A C atom (in C6H18HfN3OZn; bonded to 3 H and N; one of 6 alike) of the adsorbed product of the step Zn-O-H* + Hf(NMe2)4 → Zn-O-Hf(NMe2)3* + HNMe2 (earlier: ZnMe2 binds at O-H and loses Me as CH4, then H2O replaces the grafted group's Me with OH, releasing CH4) on α-cristobalite SiO2(101) surface with 4.9 single silanol groups per nm² (adsorbed at an areal density of 0.61/nm²) was studied in r2SCAN on r2SCAN+rVV10 geometries (remark: the product may have lower forms), where its ground-state partial charge on C from Bader analysis equals 0.38 e, its final-state Bader charge of C, including the core-hole charge equals -0.76 e, its increase in the adsorbate's Bader electron population with the core hole (an overestimate of the charge transfer) equals 0.06 and its max–min spread in initial-state C 1s chemical shifts among like atoms equals 0.54 eV.